DFT results

Formula	System	Theory	Remark	Result
gaseous BH2(NHMe)	name: (methylamino)borane	binary-encounter-Bethe (BEB) theory on Hartree-Fock orbitals with an ωB97M-V threshold	not checked against measurements	total electron-impact ionization cross section at 12 eV 0.195 Å²; total electron-impact ionization cross section at 15 eV 0.798 Å²; total electron-impact ionization cross section at 20 eV 2.39 Å²; total electron-impact ionization cross section at 30 eV 4.94 Å²; total electron-impact ionization cross section at 50 eV 7.07 Å²; total electron-impact ionization cross section at 70 eV 7.54 Å²
amorphous InGaZnO₄	O atom (bonded to 2 Ga and 1 Zn; 3.39 Å from the defect) at an O vacancy (charge +2; the missing O was bonded to 1 In and 2 Zn; nearest metals In at 2.2 Å, Zn at 2.4 Å, Zn at 2.5 Å, Ga at 2.7 Å and Ga at 2.8 Å)	r²SCAN	such values missed their lab check; a learned potential made the glass	quadrupole coupling C_Q of ¹⁷O 6.14 MHz; field-gradient asymmetry η 0.44
initially bare Ge(100), with buckled dimers (p(2×2)), after adsorbing 9.4 Br per nm²	removal of one surface atom as GeBr4(g), 1.28 nm² cell	HSE06//r2SCAN+rVV10	not checked against measurements; a rebuilt layer, which a real surface needn't reach; an upper bound	removal energy (at the easiest site found, with any ligands taken from the surface) -0.59 eV
indium vacancy with incorporated hydrogen near the interface between amorphous Al₂O₃ and the amorphous In₃GaZn₂O₈ beneath it	2.3 Å from interface 1 on the amorphous In₃GaZn₂O₈ side	HSE	one site in one model; the passivant doesn't stay bonded at the defect	net spin moment (charge state +1) 1 μB; length of the H atom's shortest bond, to O (charge state +1) 0.976 Å; intrinsic atomic orbital (IAO) charge of the H atom (charge state +1) 0.39 e; largest Hirshfeld spin of one atom, on O (charge state +1) 0.53 μB